First-principles data

Calculations on Cs4H4Se3S (space group Cm) with DFT (PBEsol) yield an average electron effective mass of 0.35 m_e.
Calculations on Al2 Si1 Te1 (space group I$\bar{4}$2d) with DFT-LDA (remark: doubtful) yield an average electron effective mass of 0.32 m_e.
Calculations on Li1 Na1 Se2 Zn1 (space group P3m1) with mBJ yield an average electron effective mass of 0.24 m_e.
With rVV10, we obtain for At3 Br1 N4 Zr4 (space group Fmm2) an average electron effective mass of 0.44 m_e.